Q: What does DD-RSH-CAM give for a Cd atom occupying a Zn lattice site (Cd_{Zn}) in zinc oxide (ZnO) (remark: this charge state isn't settled)?
A: The nearest-neighbor Cd-O distance (charge state +2) is 2.06 Å and the displacement of Cd from the lattice site in charge state +2 is 0.59 Å.